formula, symmetry, system, functional, remark, result
polar o-phase of ZrO2 (Pca2₁), -, "(001) film at +2% in-plane biaxial strain, single-domain switching via the tetragonal structure", r²SCAN+rVV10, this method missed its lab check; real films switch at far lower fields, "intrinsic coercive field from the maximum slope of the switching path, forward 9.8 MV/cm; backward-switching intrinsic Ec, from the steepest gradient of the energy–polarization path 9.8 MV/cm"
gaseous RuI, -, -, ωB97M-V//PBE0-D3(BJ), spin-orbit coupling is treated only roughly, ground-state 2S+1 4
wurtzite AlN, P63mc, "substitutional Mg on the Al site (Mg_Al), ground-state configuration in each charge state", HSE, not checked against measurements, "change in defect formation energy at -1.5% volumetric strain under hydrostatic deformation, charge state 0 106 meV; change in defect formation energy at +1.5% volumetric strain under hydrostatic deformation, charge state 0 -107 meV; change in defect formation energy at -2% biaxial strain in the (001) plane for charge state 0 344 meV; change in defect formation energy at +2% biaxial strain in the (001) plane for charge state 0 -355 meV; ΔEf (q = 0) at -1% strain under uniaxial stress along [100] 61 meV; ΔEf (q = 0) at +1% strain under uniaxial stress along [100] -64 meV"
gas-phase reaction WI6 + H2O → WI5(OH) + HI, -, -, CCSD(T)//PBE0-D3(BJ), not checked against measurements, ΔrH(298 K) -6.0 kJ mol⁻¹